First-principles data

DFT-PBEsol gives Au on C's site in 3C-SiC [F-43m] (charge +3) (remark: from a small supercell, whose images affect the defect strongly) an Au–Si distance to the 4 nearest Si neighbors of 2.30 Å and a k_stretch(Au–Si) for the 4 nearest Si atoms of 11.5 eV/Å².